According to HSE06 hybrid DFT, rhombohedral BaLaNO (R3m) has a calculated maximum gap around the Fermi energy of 1.903 eV and a calculated HOMO-LUMO gap of 1.903 eV. According to vdW-DF3-opt2, a substitutional I impurity at the Te site (site 1 of 2) in rhombohedral Y8BTe4Se3 (R-3m) (1 in 8) has a density of states N(E) averaged over approximately E_F ± 0.4 eV of 0.395 states/eV per atom.